Computed values

amorphous mixed oxide of indium, gallium and zinc in the atomic proportions 1:1:4, O atom (bonded to 1 Ga and 3 Zn at 1.87 to 2.00 Å), defect-free quenched configuration #5
functional: r2SCAN
remark: such values missed their lab check; a learned potential made the glass
¹⁷O NMR quadrupolar coupling parameter C_Q: 2.15 MHz
quadrupolar asymmetry: 0.48

amorphous mixed oxide of indium, gallium and zinc in the atomic proportions 5:1:6, O atom (bonded to 3 In and 1 Zn; 2.98 Å from the defect) at an O vacancy (charge 0; the missing O was bonded to 3 In and 1 Zn; nearest metals Zn at 1.6 Å, In at 2.1 Å, In at 2.3 Å, In at 2.8 Å and In at 2.9 Å)
functional: r2SCAN
remark: such values missed their lab check; a learned potential made the glass
¹⁷O NMR quadrupolar coupling parameter C_Q: -2.32 MHz
quadrupolar asymmetry: 0.62

amorphous Ga-Zn-O with Ga:Zn = 1:1, O atom (bonded to 2 Ga and 1 Zn; 2.82 Å from the defect) at interstitial H (charge +1; as a hydroxyl; nearest metals Ga at 2.4 Å, Zn at 2.6 Å, Zn at 2.9 Å, Ga at 3.2 Å and Zn at 3.2 Å)
functional: HSE06 on r²SCAN geometries
remark: such values missed their lab check; a learned potential made the glass; includes a lasting rearrangement of the glass
¹⁷O NMR quadrupolar coupling parameter C_Q: 5.73 MHz

amorphous Ga-Zn-O with Ga:Zn = 2:1, O atom (bonded to 2 Ga and 1 Zn; 3.64 Å from the defect) at an O vacancy (charge +2; the missing O was bonded to 2 Ga and 1 Zn; nearest metals Zn at 1.9 Å, Ga at 1.9 Å, Ga at 3.0 Å, Zn at 3.3 Å and Ga at 3.5 Å)
functional: r2SCAN
remark: such values missed their lab check; a learned potential made the glass
¹⁷O NMR quadrupolar coupling parameter C_Q: 5.18 MHz
quadrupolar asymmetry: 0.89

amorphous In-Zn-O with In:Zn = 1:2, O atom (bonded to 3 Zn; 2.74 Å from the defect) at an O vacancy with two H 4.3 Å away (charge 0; as two H on metals; the missing O was bonded to 4 In; the metals nearest to the vacant site are In at 2.2 Å, In at 2.7 Å, In at 2.7 Å, In at 2.9 Å and Zn at 3.0 Å)
functional: r2SCAN
remark: such values missed their lab check; a learned potential made the glass; includes a lasting rearrangement of the glass
¹⁷O NMR quadrupolar coupling parameter C_Q: 4.43 MHz
quadrupolar asymmetry: 0.04

amorphous In-Ga-O with In:Ga = 1:2, O atom (bonded to 2 In and 1 Ga; 2.78 Å from the defect) at interstitial H (charge -1; as H on metal; nearest metals Ga at 1.5 Å, In at 2.7 Å, Ga at 2.8 Å, Ga at 3.5 Å and Ga at 3.6 Å)
functional: HSE06 on r²SCAN geometries
remark: such values missed their lab check; a learned potential made the glass; usually not the lowest form at this charge; includes a lasting rearrangement of the glass
¹⁷O NMR quadrupolar coupling parameter C_Q: 4.49 MHz

amorphous In-Ga-Zn oxide (In:Ga:Zn = 3:2:1), O atom (bonded to 2 In and 2 Ga; to 1 In and 2 Ga without the defect; 3.25 Å from the defect) at an O vacancy with one H 6.8 Å away (charge +1; as H on metal; the missing O was bonded to 2 In, 1 Ga and 1 Zn; the metals nearest to the vacant site are Zn at 1.9 Å, In at 1.9 Å, Ga at 2.3 Å, In at 2.5 Å and In at 3.4 Å)
functional: HSE06 on r²SCAN geometries
remark: such values missed their lab check; a learned potential made the glass; includes a lasting rearrangement of the glass; the sign means little, as η is near 1
¹⁷O NMR quadrupolar coupling parameter C_Q: -3.00 MHz

amorphous In-Ga-Zn oxide (In:Ga:Zn = 1:4:1), O atom (bonded to 1 In, 1 Ga and 1 Zn; 2.57 Å from the defect) at interstitial H (charge -1; as a hydroxyl; nearest metals Ga at 2.5 Å, Ga at 2.6 Å, In at 2.8 Å, Ga at 2.8 Å and Ga at 3.6 Å)
functional: HSE06 on r²SCAN geometries
remark: such values missed their lab check; a learned potential made the glass; metals trap two of the electrons, and in HSE06 such forms are almost never as stable as charge +1
¹⁷O NMR quadrupolar coupling parameter C_Q: 5.49 MHz

amorphous In-Ga-Zn oxide (In:Ga:Zn = 3:1:1), O atom (bonded to 2 In and 2 Ga; 3.23 Å from the defect) at an O vacancy (charge +2; the missing O was bonded to 2 In and 1 Ga; nearest metals Ga at 1.8 Å, In at 2.0 Å, In at 2.5 Å, In at 3.4 Å and Zn at 3.5 Å)
functional: HSE06 on r²SCAN geometries
remark: such values missed their lab check; a learned potential made the glass; includes a lasting rearrangement of the glass
¹⁷O NMR quadrupolar coupling parameter C_Q: 4.13 MHz

amorphous InGaZnO4, O atom (bonded to 3 Ga; 3.51 Å from the defect) at an O vacancy holding one H (charge -1; as H on metal; the missing O was bonded to 3 In; nearest metals In at 1.7 Å, In at 1.8 Å, In at 2.2 Å, Zn at 3.1 Å and In at 3.2 Å)
functional: r2SCAN
remark: such values missed their lab check; a learned potential made the glass; it may ionize in a larger cell; metals trap two of the electrons, and in HSE06 such forms are almost never as stable as charge +1
¹⁷O NMR quadrupolar coupling parameter C_Q: 6.00 MHz
quadrupolar asymmetry: 0.32

amorphous In-Ga oxide (In:Ga = 2:1), O atom (bonded to 1 In and 2 Ga at 1.84 to 2.13 Å), defect-free, quenched sample 6
functional: r2SCAN
remark: such values missed their lab check; a learned potential made the glass
¹⁷O NMR quadrupolar coupling parameter C_Q: 5.86 MHz
quadrupolar asymmetry: 0.13

amorphous In-Ga-O with In:Ga = 1:1, O atom (bonded to 2 In and 1 Ga; 2.60 Å from the defect) at an O vacancy (charge 0; the missing O was bonded to 3 Ga; nearest metals Ga at 1.4 Å, Ga at 1.9 Å, Ga at 2.3 Å, In at 3.4 Å and Ga at 3.7 Å)
functional: LAK on r²SCAN geometries
remark: such values missed their lab check; a learned potential made the glass; the sign means little, as η is near 1
¹⁷O NMR quadrupolar coupling parameter C_Q: 4.41 MHz